Relaxed structures from a DFT study of these cases:
- a 2-atom Sb cluster on TiN(111), with a full layer of O in the places of the next N
- a single Sb adatom on TiN(111), with a full layer of O in the places of the next N
- a 3-atom Sb cluster on TiN(111), with a full layer of O in the places of the next N
- a 4-atom Sb cluster on TiN(111), with a full layer of O in the places of the next N
- a 5-atom Sb cluster on TiN(111), with a full layer of O in the places of the next N
- a 6-atom Sb cluster on TiN(111), with a full layer of O in the places of the next N

They can include metastable forms and reference structures, such as a clean host or a free molecule. Learned potentials proposed many of the starting structures, and made any amorphous part.

A slab (N36O24SbTi48, net moment 0.9 μB), relaxed in r2SCAN+rVV10 with the first 48 atoms held:
109
Lattice="10.3475 0 0 -5.1737 8.9612 0 0 0 27.7" pbc="T T F"
O 1.725 0 2
O 6.898 0 2
O -0.862 1.494 2
O 4.311 1.494 2
O 1.725 2.987 2
O 6.898 2.987 2
O -0.862 4.481 2
O 4.311 4.481 2
O -3.449 5.974 2
O 1.725 5.974 2
O -0.862 7.468 2
O 4.311 7.468 2
Ti 3.449 0 2.95
Ti 8.623 0 2.95
Ti 0.862 1.494 2.95
Ti 6.036 1.494 2.95
Ti -1.725 2.987 2.95
Ti 3.449 2.987 2.95
Ti 0.862 4.481 2.95
Ti 6.036 4.481 2.95
Ti -1.725 5.974 2.95
Ti 3.449 5.974 2.95
Ti -4.312 7.468 2.95
Ti 0.862 7.468 2.95
N 0 0 4.17
N 5.174 0 4.17
N 2.587 1.494 4.17
N 7.761 1.494 4.17
N 0 2.987 4.17
N 5.174 2.987 4.17
N -2.587 4.481 4.17
N 2.587 4.481 4.17
N 0 5.974 4.17
N 5.174 5.974 4.17
N -2.587 7.468 4.17
N 2.587 7.468 4.17
Ti 1.725 0 5.389
Ti 6.898 0 5.389
Ti -0.862 1.494 5.389
Ti 4.311 1.494 5.389
Ti 1.725 2.987 5.389
Ti 6.898 2.987 5.389
Ti -0.862 4.481 5.389
Ti 4.311 4.481 5.389
Ti -3.449 5.974 5.389
Ti 1.725 5.974 5.389
Ti -0.862 7.468 5.389
Ti 4.311 7.468 5.389
N 3.454 0.004 6.616
N 0.869 1.493 6.61
N 6.036 1.494 6.609
N -1.724 2.986 6.601
N 3.453 2.989 6.612
N 0.862 4.481 6.609
N 6.032 4.484 6.609
N -1.726 5.98 6.609
N 3.443 5.972 6.616
N -4.313 7.47 6.611
N 0.859 7.465 6.612
N 3.447 8.956 6.61
Ti -0.004 0.007 7.827
Ti 5.19 0.006 7.837
Ti 2.584 1.502 7.838
Ti 7.764 1.494 7.813
Ti -0.002 2.984 7.812
Ti 5.181 2.987 7.833
Ti -2.586 4.479 7.809
Ti 2.573 4.469 7.836
Ti -0.004 5.968 7.832
Ti 5.169 5.979 7.819
Ti -2.589 7.474 7.819
Ti 2.58 7.474 7.838
N -0.856 1.483 9.035
N 6.875 2.991 9.039
N -0.854 4.503 9.039
N 6.896 0.003 9.072
N 4.314 1.495 9.074
N 1.723 2.991 9.072
N 4.307 4.48 9.071
N -3.45 5.976 9.062
N 1.722 5.973 9.074
N -0.859 7.471 9.071
N 4.319 7.458 9.061
N -3.443 8.95 9.061
Ti -1.748 3.028 10.1
Ti 0.891 1.468 10.232
Ti 3.458 8.924 10.232
Ti 3.457 0.002 10.31
Ti 6.006 1.484 10.276
Ti 3.461 2.983 10.33
Ti 0.888 4.504 10.277
Ti 6.043 4.488 10.308
Ti -1.732 5.975 10.309
Ti 3.446 5.97 10.31
Ti -4.322 7.487 10.327
Ti 0.862 7.458 10.329
O -0.006 0.012 11.248
O 2.585 1.495 11.246
O -2.578 4.466 11.23
O 5.18 5.975 11.24
O -2.59 7.463 11.24
O 2.587 7.469 11.246
O 5.189 2.997 11.251
O 2.584 4.471 11.255
O -0.016 5.965 11.25
O 0.01 8.959 11.256
O 7.879 1.54 11.412
O -0.098 2.909 11.412
Sb -1.292 2.239 12.94

A slab (N36O24SbTi48), relaxed in r2SCAN+rVV10 with the first 48 atoms held:
109
Lattice="10.3475 0 0 -5.1737 8.9612 0 0 0 27.7" pbc="T T F"
O 1.725 0 2
O 6.898 0 2
O -0.862 1.494 2
O 4.311 1.494 2
O 1.725 2.987 2
O 6.898 2.987 2
O -0.862 4.481 2
O 4.311 4.481 2
O -3.449 5.974 2
O 1.725 5.974 2
O -0.862 7.468 2
O 4.311 7.468 2
Ti 3.449 0 2.95
Ti 8.623 0 2.95
Ti 0.862 1.494 2.95
Ti 6.036 1.494 2.95
Ti -1.725 2.987 2.95
Ti 3.449 2.987 2.95
Ti 0.862 4.481 2.95
Ti 6.036 4.481 2.95
Ti -1.725 5.974 2.95
Ti 3.449 5.974 2.95
Ti -4.312 7.468 2.95
Ti 0.862 7.468 2.95
N 0 0 4.17
N 5.174 0 4.17
N 2.587 1.494 4.17
N 7.761 1.494 4.17
N 0 2.987 4.17
N 5.174 2.987 4.17
N -2.587 4.481 4.17
N 2.587 4.481 4.17
N 0 5.974 4.17
N 5.174 5.974 4.17
N -2.587 7.468 4.17
N 2.587 7.468 4.17
Ti 1.725 0 5.389
Ti 6.898 0 5.389
Ti -0.862 1.494 5.389
Ti 4.311 1.494 5.389
Ti 1.725 2.987 5.389
Ti 6.898 2.987 5.389
Ti -0.862 4.481 5.389
Ti 4.311 4.481 5.389
Ti -3.449 5.974 5.389
Ti 1.725 5.974 5.389
Ti -0.862 7.468 5.389
Ti 4.311 7.468 5.389
N 8.622 0 6.61
N 0.869 1.494 6.611
N 6.032 1.486 6.609
N -1.716 2.987 6.609
N 3.45 2.987 6.61
N 0.87 4.48 6.611
N 6.032 4.488 6.609
N -1.725 5.973 6.609
N 3.446 5.98 6.611
N -4.315 7.474 6.611
N 0.858 7.461 6.612
N -1.729 8.954 6.612
Ti -0.01 0.015 7.837
Ti 2.604 1.493 7.837
Ti 7.756 1.501 7.817
Ti 0.008 2.986 7.832
Ti 5.182 2.987 7.817
Ti 2.604 4.48 7.838
Ti 7.756 4.472 7.816
Ti -0.011 5.958 7.837
Ti 5.169 5.981 7.832
Ti -2.596 7.45 7.837
Ti 2.578 7.482 7.836
Ti -0.005 8.952 7.833
N 6.898 2.986 9.034
N 1.725 0 9.076
N -0.855 1.479 9.058
N 4.296 1.494 9.058
N 1.727 2.987 9.073
N -0.856 4.494 9.057
N 4.295 4.48 9.058
N -3.441 5.987 9.057
N 1.724 5.974 9.076
N -0.864 7.466 9.074
N 4.31 7.47 9.073
N 1.733 8.948 9.058
Ti 6.002 1.435 10.145
Ti -1.658 2.988 10.143
Ti 6.003 4.539 10.143
Ti 0.869 1.498 10.321
Ti 3.389 2.987 10.281
Ti 0.871 4.478 10.32
Ti -1.695 6.026 10.281
Ti 3.449 5.982 10.321
Ti 0.856 7.462 10.321
Ti 6.029 7.474 10.32
Ti 3.479 8.909 10.281
Ti -1.727 8.953 10.321
O 5.18 0.011 11.25
O -0.014 2.987 11.25
O 5.18 5.962 11.25
O -0.002 0.011 11.262
O 2.598 1.489 11.262
O 2.598 4.485 11.262
O -0.003 5.961 11.262
O -2.597 7.458 11.262
O 2.578 7.475 11.262
O 7.681 1.63 11.434
O 5.331 2.987 11.434
O 7.682 4.344 11.435
Sb 6.898 2.987 12.685

A slab (N36O24SbTi48, net moment 0.9 μB), relaxed in RPBE with the first 48 atoms held:
109
Lattice="10.3475 0 0 -5.1737 8.9612 0 0 0 27.7" pbc="T T F"
O 1.725 0 2
O 6.898 0 2
O -0.862 1.494 2
O 4.311 1.494 2
O 1.725 2.987 2
O 6.898 2.987 2
O -0.862 4.481 2
O 4.311 4.481 2
O -3.449 5.974 2
O 1.725 5.974 2
O -0.862 7.468 2
O 4.311 7.468 2
Ti 3.449 0 2.95
Ti 8.623 0 2.95
Ti 0.862 1.494 2.95
Ti 6.036 1.494 2.95
Ti -1.725 2.987 2.95
Ti 3.449 2.987 2.95
Ti 0.862 4.481 2.95
Ti 6.036 4.481 2.95
Ti -1.725 5.974 2.95
Ti 3.449 5.974 2.95
Ti -4.312 7.468 2.95
Ti 0.862 7.468 2.95
N 0 0 4.17
N 5.174 0 4.17
N 2.587 1.494 4.17
N 7.761 1.494 4.17
N 0 2.987 4.17
N 5.174 2.987 4.17
N -2.587 4.481 4.17
N 2.587 4.481 4.17
N 0 5.974 4.17
N 5.174 5.974 4.17
N -2.587 7.468 4.17
N 2.587 7.468 4.17
Ti 1.725 0 5.389
Ti 6.898 0 5.389
Ti -0.862 1.494 5.389
Ti 4.311 1.494 5.389
Ti 1.725 2.987 5.389
Ti 6.898 2.987 5.389
Ti -0.862 4.481 5.389
Ti 4.311 4.481 5.389
Ti -3.449 5.974 5.389
Ti 1.725 5.974 5.389
Ti -0.862 7.468 5.389
Ti 4.311 7.468 5.389
N 3.453 0.004 6.648
N 0.868 1.493 6.642
N 6.037 1.494 6.641
N -1.724 2.986 6.634
N 3.452 2.988 6.644
N 0.861 4.48 6.641
N 6.033 4.484 6.641
N -1.726 5.978 6.641
N 3.443 5.973 6.648
N -4.313 7.471 6.643
N 0.86 7.466 6.644
N 3.446 8.956 6.642
Ti -0.004 0.007 7.882
Ti 5.19 0.005 7.89
Ti 2.585 1.502 7.891
Ti 7.765 1.493 7.868
Ti -0.002 2.984 7.868
Ti 5.18 2.987 7.886
Ti -2.586 4.479 7.864
Ti 2.574 4.469 7.889
Ti -0.004 5.969 7.886
Ti 5.17 5.978 7.872
Ti -2.588 7.473 7.873
Ti 2.58 7.473 7.891
N 6.896 0.002 9.145
N -0.856 1.484 9.111
N 4.315 1.495 9.147
N 1.724 2.991 9.145
N 6.878 2.991 9.113
N -0.856 4.5 9.113
N 4.307 4.48 9.144
N -3.45 5.976 9.135
N 1.722 5.972 9.146
N -0.86 7.471 9.144
N 4.317 7.458 9.134
N -3.444 8.952 9.134
Ti -1.744 3.021 10.206
Ti 0.886 1.47 10.327
Ti 3.458 8.928 10.327
Ti 3.455 0.002 10.4
Ti 6.003 1.486 10.367
Ti 3.457 2.984 10.42
Ti 0.887 4.506 10.368
Ti 6.042 4.487 10.398
Ti -1.732 5.973 10.399
Ti 3.446 5.97 10.4
Ti -4.321 7.484 10.419
Ti 0.862 7.46 10.419
O -0.004 0.007 11.372
O 5.183 0 11.38
O 2.584 1.494 11.37
O 5.185 2.995 11.375
O -2.579 4.468 11.357
O 2.582 4.473 11.38
O -0.012 5.967 11.375
O 5.179 5.974 11.366
O -2.589 7.463 11.366
O 2.588 7.469 11.37
O 7.869 1.534 11.551
O -0.089 2.914 11.551
Sb -1.31 2.27 13.113

A slab (N36O24SbTi48, net moment 0.8 μB), relaxed in PBEsol with the first 48 atoms held:
109
Lattice="10.3475 0 0 -5.1737 8.9612 0 0 0 27.7" pbc="T T F"
O 1.725 0 2
O 6.898 0 2
O -0.862 1.494 2
O 4.311 1.494 2
O 1.725 2.987 2
O 6.898 2.987 2
O -0.862 4.481 2
O 4.311 4.481 2
O -3.449 5.974 2
O 1.725 5.974 2
O -0.862 7.468 2
O 4.311 7.468 2
Ti 3.449 0 2.95
Ti 8.623 0 2.95
Ti 0.862 1.494 2.95
Ti 6.036 1.494 2.95
Ti -1.725 2.987 2.95
Ti 3.449 2.987 2.95
Ti 0.862 4.481 2.95
Ti 6.036 4.481 2.95
Ti -1.725 5.974 2.95
Ti 3.449 5.974 2.95
Ti -4.312 7.468 2.95
Ti 0.862 7.468 2.95
N 0 0 4.17
N 5.174 0 4.17
N 2.587 1.494 4.17
N 7.761 1.494 4.17
N 0 2.987 4.17
N 5.174 2.987 4.17
N -2.587 4.481 4.17
N 2.587 4.481 4.17
N 0 5.974 4.17
N 5.174 5.974 4.17
N -2.587 7.468 4.17
N 2.587 7.468 4.17
Ti 1.725 0 5.389
Ti 6.898 0 5.389
Ti -0.862 1.494 5.389
Ti 4.311 1.494 5.389
Ti 1.725 2.987 5.389
Ti 6.898 2.987 5.389
Ti -0.862 4.481 5.389
Ti 4.311 4.481 5.389
Ti -3.449 5.974 5.389
Ti 1.725 5.974 5.389
Ti -0.862 7.468 5.389
Ti 4.311 7.468 5.389
N 3.453 0.004 6.601
N 0.868 1.493 6.596
N 6.037 1.494 6.595
N -1.724 2.985 6.588
N 3.452 2.988 6.597
N 0.861 4.48 6.595
N 6.032 4.484 6.595
N -1.725 5.979 6.595
N 3.444 5.973 6.601
N -4.313 7.471 6.597
N 0.86 7.466 6.597
N 3.447 8.957 6.596
Ti -0.004 0.007 7.805
Ti 5.19 0.005 7.811
Ti 2.586 1.502 7.813
Ti 7.763 1.493 7.794
Ti -0.001 2.985 7.793
Ti 5.18 2.987 7.808
Ti -2.587 4.48 7.786
Ti 2.574 4.469 7.81
Ti -0.004 5.969 7.808
Ti 5.17 5.979 7.796
Ti -2.589 7.473 7.796
Ti 2.58 7.473 7.814
N 6.896 0.002 9.037
N -0.857 1.484 9.003
N 4.315 1.495 9.038
N 1.724 2.991 9.037
N 6.876 2.993 9.005
N -0.856 4.503 9.005
N 4.307 4.48 9.035
N -3.45 5.976 9.028
N 1.722 5.971 9.038
N -0.86 7.471 9.035
N 4.319 7.458 9.026
N -3.444 8.95 9.026
Ti -1.748 3.029 10.069
Ti 0.892 1.465 10.188
Ti 6.002 1.485 10.229
Ti 0.888 4.507 10.23
Ti 3.459 8.922 10.188
Ti 3.456 0.001 10.262
Ti 3.458 2.983 10.28
Ti 6.043 4.487 10.263
Ti -1.732 5.973 10.264
Ti 3.447 5.97 10.262
Ti -4.321 7.485 10.282
Ti 0.863 7.46 10.279
O -0.007 0.013 11.208
O 5.181 -0.001 11.209
O 2.586 1.493 11.201
O 5.184 2.994 11.205
O -2.579 4.468 11.196
O 2.584 4.473 11.209
O -0.011 5.968 11.205
O 5.179 5.973 11.197
O -2.589 7.463 11.197
O 2.588 7.468 11.201
O 7.866 1.526 11.359
O -0.08 2.912 11.359
Sb -1.314 2.275 12.878

A slab (N36O24Sb2Ti48), relaxed in r2SCAN+rVV10 with the first 48 atoms held:
110
Lattice="10.3475 0 0 -5.1737 8.9612 0 0 0 27.7" pbc="T T F"
O 1.725 0 2
O 6.898 0 2
O -0.862 1.494 2
O 4.311 1.494 2
O 1.725 2.987 2
O 6.898 2.987 2
O -0.862 4.481 2
O 4.311 4.481 2
O -3.449 5.974 2
O 1.725 5.974 2
O -0.862 7.468 2
O 4.311 7.468 2
Ti 3.449 0 2.95
Ti 8.623 0 2.95
Ti 0.862 1.494 2.95
Ti 6.036 1.494 2.95
Ti -1.725 2.987 2.95
Ti 3.449 2.987 2.95
Ti 0.862 4.481 2.95
Ti 6.036 4.481 2.95
Ti -1.725 5.974 2.95
Ti 3.449 5.974 2.95
Ti -4.312 7.468 2.95
Ti 0.862 7.468 2.95
N 0 0 4.17
N 5.174 0 4.17
N 2.587 1.494 4.17
N 7.761 1.494 4.17
N 0 2.987 4.17
N 5.174 2.987 4.17
N -2.587 4.481 4.17
N 2.587 4.481 4.17
N 0 5.974 4.17
N 5.174 5.974 4.17
N -2.587 7.468 4.17
N 2.587 7.468 4.17
Ti 1.725 0 5.389
Ti 6.898 0 5.389
Ti -0.862 1.494 5.389
Ti 4.311 1.494 5.389
Ti 1.725 2.987 5.389
Ti 6.898 2.987 5.389
Ti -0.862 4.481 5.389
Ti 4.311 4.481 5.389
Ti -3.449 5.974 5.389
Ti 1.725 5.974 5.389
Ti -0.862 7.468 5.389
Ti 4.311 7.468 5.389
N 3.448 0.004 6.609
N 0.861 1.496 6.61
N 6.037 1.49 6.612
N 3.453 2.988 6.611
N 8.621 2.983 6.609
N 0.862 4.481 6.606
N 6.039 4.481 6.61
N -1.727 5.978 6.609
N 3.453 5.973 6.611
N -4.311 7.471 6.612
N 0.861 7.465 6.609
N 3.448 8.957 6.609
Ti -0.004 0.009 7.825
Ti 2.581 1.5 7.829
Ti 7.767 1.488 7.835
Ti 0 2.995 7.819
Ti 5.182 2.986 7.821
Ti -2.573 4.48 7.829
Ti 2.58 4.48 7.822
Ti 0 5.966 7.818
Ti 5.181 5.974 7.821
Ti -2.58 7.473 7.836
Ti 2.582 7.46 7.828
Ti -0.004 8.952 7.825
N 1.735 5.98 9.05
N 6.904 0.01 9.061
N 4.312 1.491 9.07
N 9.485 1.491 9.062
N 1.735 2.982 9.05
N 6.885 2.989 9.06
N -0.863 4.481 9.054
N 4.309 4.481 9.067
N 6.885 5.972 9.06
N -0.862 7.471 9.062
N 4.312 7.47 9.07
N -3.444 8.951 9.061
Ti 0.876 1.451 10.236
Ti 8.576 2.984 10.231
Ti 0.892 4.481 10.18
Ti -1.772 5.977 10.231
Ti 0.876 7.51 10.235
Ti 3.448 0.005 10.32
Ti 6.036 1.489 10.313
Ti 3.445 2.991 10.315
Ti 6.046 4.481 10.322
Ti 3.446 5.972 10.316
Ti -4.311 7.473 10.313
Ti 3.449 8.956 10.321
O 2.582 1.502 11.247
O 7.768 1.493 11.25
O 5.171 2.989 11.242
O -2.578 4.481 11.243
O 2.581 4.481 11.24
O 5.171 5.972 11.242
O -2.579 7.468 11.249
O 2.581 7.459 11.247
O -0.005 0.007 11.252
O -0.004 8.954 11.252
O 0.018 3.008 11.372
O 0.019 5.954 11.372
Sb -0.085 3.14 13.418
Sb -0.087 5.824 13.418

A slab (N36O24Sb2Ti48), relaxed in r2SCAN+rVV10 with the first 48 atoms held:
110
Lattice="10.3475 0 0 -5.1737 8.9612 0 0 0 27.7" pbc="T T F"
O 1.725 0 2
O 6.898 0 2
O -0.862 1.494 2
O 4.311 1.494 2
O 1.725 2.987 2
O 6.898 2.987 2
O -0.862 4.481 2
O 4.311 4.481 2
O -3.449 5.974 2
O 1.725 5.974 2
O -0.862 7.468 2
O 4.311 7.468 2
Ti 3.449 0 2.95
Ti 8.623 0 2.95
Ti 0.862 1.494 2.95
Ti 6.036 1.494 2.95
Ti -1.725 2.987 2.95
Ti 3.449 2.987 2.95
Ti 0.862 4.481 2.95
Ti 6.036 4.481 2.95
Ti -1.725 5.974 2.95
Ti 3.449 5.974 2.95
Ti -4.312 7.468 2.95
Ti 0.862 7.468 2.95
N 0 0 4.17
N 5.174 0 4.17
N 2.587 1.494 4.17
N 7.761 1.494 4.17
N 0 2.987 4.17
N 5.174 2.987 4.17
N -2.587 4.481 4.17
N 2.587 4.481 4.17
N 0 5.974 4.17
N 5.174 5.974 4.17
N -2.587 7.468 4.17
N 2.587 7.468 4.17
Ti 1.725 0 5.389
Ti 6.898 0 5.389
Ti -0.862 1.494 5.389
Ti 4.311 1.494 5.389
Ti 1.725 2.987 5.389
Ti 6.898 2.987 5.389
Ti -0.862 4.481 5.389
Ti 4.311 4.481 5.389
Ti -3.449 5.974 5.389
Ti 1.725 5.974 5.389
Ti -0.862 7.468 5.389
Ti 4.311 7.468 5.389
N 3.45 0 6.607
N 8.623 0 6.606
N 0.862 1.494 6.606
N 6.036 1.493 6.607
N -1.725 2.987 6.607
N 3.449 2.987 6.608
N 0.862 4.481 6.608
N 6.036 4.481 6.607
N -1.725 5.974 6.607
N 3.449 5.974 6.606
N -4.311 7.468 6.606
N 0.863 7.468 6.607
Ti 0.001 0 7.812
Ti 5.175 0 7.815
Ti 2.587 1.493 7.814
Ti 7.761 1.493 7.813
Ti -0.001 2.987 7.814
Ti 5.175 2.986 7.811
Ti -2.587 4.48 7.812
Ti 2.588 4.482 7.813
Ti -0.001 5.974 7.813
Ti 5.173 5.975 7.811
Ti -2.587 7.467 7.813
Ti 2.589 7.467 7.814
N 1.727 0.001 9.056
N 6.896 0 9.057
N -0.862 1.497 9.055
N 4.312 1.494 9.058
N 1.725 2.988 9.057
N 6.899 2.986 9.056
N -0.862 4.481 9.058
N 4.311 4.479 9.055
N -3.448 5.973 9.055
N 1.724 5.974 9.058
N -0.862 7.468 9.059
N 4.312 7.467 9.055
Ti 8.619 0.003 10.282
Ti 0.861 1.493 10.297
Ti 6.036 1.494 10.3
Ti -1.725 2.989 10.3
Ti 3.45 2.986 10.299
Ti 0.863 4.481 10.299
Ti 6.035 4.482 10.292
Ti -1.725 5.976 10.3
Ti 3.446 5.978 10.3
Ti -4.313 7.472 10.286
Ti 0.864 7.468 10.3
Ti -1.726 8.96 10.301
O -0.001 0.004 11.226
O 5.174 0 11.227
O 2.586 1.495 11.226
O 7.761 1.495 11.227
O 0 2.987 11.227
O 5.174 2.989 11.226
O 2.589 4.481 11.227
O 7.758 4.482 11.228
O 0 5.974 11.226
O 5.175 5.969 11.225
O -2.588 7.466 11.226
O 2.59 7.467 11.227
Sb 5.515 6.242 14.412
Sb 4.505 8.513 14.386

A slab (N36O24Sb2Ti48), relaxed in r2SCAN+rVV10 with the first 48 atoms held:
110
Lattice="10.3475 0 0 -5.1737 8.9612 0 0 0 27.7" pbc="T T F"
O 1.725 0 2
O 6.898 0 2
O -0.862 1.494 2
O 4.311 1.494 2
O 1.725 2.987 2
O 6.898 2.987 2
O -0.862 4.481 2
O 4.311 4.481 2
O -3.449 5.974 2
O 1.725 5.974 2
O -0.862 7.468 2
O 4.311 7.468 2
Ti 3.449 0 2.95
Ti 8.623 0 2.95
Ti 0.862 1.494 2.95
Ti 6.036 1.494 2.95
Ti -1.725 2.987 2.95
Ti 3.449 2.987 2.95
Ti 0.862 4.481 2.95
Ti 6.036 4.481 2.95
Ti -1.725 5.974 2.95
Ti 3.449 5.974 2.95
Ti -4.312 7.468 2.95
Ti 0.862 7.468 2.95
N 0 0 4.17
N 5.174 0 4.17
N 2.587 1.494 4.17
N 7.761 1.494 4.17
N 0 2.987 4.17
N 5.174 2.987 4.17
N -2.587 4.481 4.17
N 2.587 4.481 4.17
N 0 5.974 4.17
N 5.174 5.974 4.17
N -2.587 7.468 4.17
N 2.587 7.468 4.17
Ti 1.725 0 5.389
Ti 6.898 0 5.389
Ti -0.862 1.494 5.389
Ti 4.311 1.494 5.389
Ti 1.725 2.987 5.389
Ti 6.898 2.987 5.389
Ti -0.862 4.481 5.389
Ti 4.311 4.481 5.389
Ti -3.449 5.974 5.389
Ti 1.725 5.974 5.389
Ti -0.862 7.468 5.389
Ti 4.311 7.468 5.389
N 3.448 0 6.606
N 8.623 0 6.606
N 0.862 1.494 6.606
N 6.036 1.494 6.606
N -1.724 2.988 6.606
N 3.449 2.987 6.607
N 0.863 4.481 6.607
N 6.036 4.481 6.606
N -1.725 5.975 6.607
N 3.449 5.974 6.608
N -4.312 7.468 6.607
N 0.862 7.467 6.608
Ti 5.171 0 7.81
Ti 10.346 0.001 7.815
Ti 2.586 1.492 7.812
Ti 7.761 1.493 7.81
Ti -0.001 2.987 7.814
Ti 5.175 2.988 7.813
Ti -2.587 4.481 7.813
Ti 2.587 4.481 7.813
Ti -0.001 5.973 7.816
Ti 5.175 5.972 7.812
Ti -2.587 7.468 7.814
Ti 2.588 7.468 7.811
N 1.726 0 9.057
N 4.31 1.494 9.056
N 9.484 1.493 9.056
N 1.727 2.99 9.057
N 6.897 2.989 9.055
N -0.861 4.484 9.057
N 4.312 4.481 9.058
N -3.449 5.975 9.058
N 1.725 5.974 9.058
N -0.862 7.469 9.058
N 4.311 7.467 9.057
N 1.724 8.96 9.054
Ti 3.45 -0.001 10.299
Ti 8.626 0.005 10.301
Ti 0.867 1.498 10.288
Ti 6.036 1.495 10.292
Ti -1.721 2.992 10.28
Ti 3.45 2.989 10.298
Ti 0.861 4.479 10.305
Ti 6.037 4.483 10.302
Ti -1.726 5.972 10.3
Ti 3.45 5.978 10.297
Ti -4.31 7.47 10.296
Ti 0.863 7.469 10.299
O -0.001 0.001 11.23
O 5.176 0.002 11.225
O 2.589 1.494 11.227
O 7.753 1.492 11.225
O 0.004 2.987 11.225
O 5.175 2.985 11.226
O 2.588 4.482 11.226
O 7.758 4.48 11.228
O 0.002 5.976 11.226
O 5.174 5.974 11.227
O -2.587 7.469 11.226
O 2.587 7.471 11.225
Sb -0.102 0.869 14.424
Sb 7.913 1.734 14.373

A slab (N36O24Sb2Ti48), relaxed in RPBE with the first 48 atoms held:
110
Lattice="10.3475 0 0 -5.1737 8.9612 0 0 0 27.7" pbc="T T F"
O 1.725 0 2
O 6.898 0 2
O -0.862 1.494 2
O 4.311 1.494 2
O 1.725 2.987 2
O 6.898 2.987 2
O -0.862 4.481 2
O 4.311 4.481 2
O -3.449 5.974 2
O 1.725 5.974 2
O -0.862 7.468 2
O 4.311 7.468 2
Ti 3.449 0 2.95
Ti 8.623 0 2.95
Ti 0.862 1.494 2.95
Ti 6.036 1.494 2.95
Ti -1.725 2.987 2.95
Ti 3.449 2.987 2.95
Ti 0.862 4.481 2.95
Ti 6.036 4.481 2.95
Ti -1.725 5.974 2.95
Ti 3.449 5.974 2.95
Ti -4.312 7.468 2.95
Ti 0.862 7.468 2.95
N 0 0 4.17
N 5.174 0 4.17
N 2.587 1.494 4.17
N 7.761 1.494 4.17
N 0 2.987 4.17
N 5.174 2.987 4.17
N -2.587 4.481 4.17
N 2.587 4.481 4.17
N 0 5.974 4.17
N 5.174 5.974 4.17
N -2.587 7.468 4.17
N 2.587 7.468 4.17
Ti 1.725 0 5.389
Ti 6.898 0 5.389
Ti -0.862 1.494 5.389
Ti 4.311 1.494 5.389
Ti 1.725 2.987 5.389
Ti 6.898 2.987 5.389
Ti -0.862 4.481 5.389
Ti 4.311 4.481 5.389
Ti -3.449 5.974 5.389
Ti 1.725 5.974 5.389
Ti -0.862 7.468 5.389
Ti 4.311 7.468 5.389
N 3.448 0.004 6.641
N 0.861 1.497 6.642
N 6.037 1.49 6.644
N 3.453 2.989 6.644
N 8.622 2.984 6.641
N 0.862 4.481 6.64
N 6.041 4.481 6.643
N -1.726 5.978 6.641
N 3.453 5.973 6.644
N -4.31 7.472 6.644
N 0.861 7.465 6.642
N 3.448 8.957 6.641
Ti -0.005 0.01 7.88
Ti 2.583 1.5 7.881
Ti 7.769 1.489 7.888
Ti 0 2.996 7.875
Ti 5.181 2.987 7.874
Ti -2.571 4.481 7.885
Ti 2.579 4.481 7.88
Ti -0.001 5.966 7.874
Ti 5.181 5.975 7.874
Ti -2.579 7.472 7.888
Ti 2.583 7.461 7.881
Ti -0.005 8.951 7.88
N 6.902 0.006 9.134
N 4.312 1.493 9.141
N 9.485 1.49 9.136
N 1.732 2.985 9.126
N 6.887 2.988 9.133
N -0.861 4.481 9.13
N 4.311 4.481 9.139
N 1.732 5.977 9.125
N 6.887 5.973 9.133
N -0.863 7.471 9.136
N 4.312 7.469 9.141
N -3.446 8.955 9.134
Ti 0.873 1.459 10.334
Ti 8.582 2.984 10.325
Ti 0.882 4.481 10.293
Ti -1.765 5.978 10.326
Ti 0.873 7.503 10.334
Ti 3.448 0.006 10.41
Ti 6.036 1.49 10.404
Ti 3.445 2.99 10.403
Ti 6.046 4.481 10.414
Ti 3.445 5.972 10.403
Ti -4.311 7.472 10.403
Ti 3.449 8.956 10.41
O -0.003 0.005 11.376
O 2.584 1.499 11.371
O 7.765 1.492 11.372
O 5.172 2.989 11.367
O -2.582 4.481 11.367
O 2.586 4.481 11.364
O 5.172 5.973 11.367
O -2.582 7.47 11.372
O 2.584 7.462 11.371
O -0.003 8.957 11.376
O 0.015 3.004 11.524
O 0.015 5.958 11.523
Sb -0.07 3.13 13.632
Sb -0.071 5.834 13.632
